DFT results

| Compound | Symmetry | System | Theory | Remark | Formation enthalpy [eV] |
|---|---|---|---|---|---|
| TiTaNb6 | Amm2 | neutral interstitial H atom, 32-atom simulation cell, with respect to the elemental phases | PET-OMAD-S (machine-learned potential) | - | -0.50 |
| Ti5Pt5Ge2Si3 | Imm2 | neutral missing Ti atom (site 1 of 3), 30-atom simulation cell, with respect to the elemental phases | hybrid DFT (HSE06) | doubtful: it includes the strain energy of another functional's geometry | 5.23 |
| Mg2LaZn4 | I4/mmm | neutral missing Mg atom, 28-atom simulation cell, with respect to the elemental phases | DFT (PBEsol) | - | 0.68 |
| Ga2Al2PAs3 | Cm | neutral Ga vacancy (site 3 of 3), 32-atom cell, from the pure elements | DFT (r2SCAN) | - | 4.20 |
| Hf4AlC3 | P6_3/mmc | neutral missing C atom (site 1 of 2), 48-atom simulation cell, with respect to the elemental phases | DFT (PBEsol) | - | 1.92 |
| Li2ClBr | P-4m2 | neutral missing Br atom, 32-atom simulation cell, with respect to the elemental phases | hybrid DFT (HSE06) | doubtful: it includes the strain energy of another functional's geometry | 4.38 |
| Zn4SSe3 | P3m1 | neutral antisite Zn on the S sublattice, 32-atom simulation cell, with respect to the elemental phases | DFT (r2SCAN) | - | 4.83 |
| SrCu2Se2 | P-3m1 | neutral missing Sr atom, 45-atom simulation cell, with respect to the elemental phases | DFT (r2SCAN) | - | 4.06 |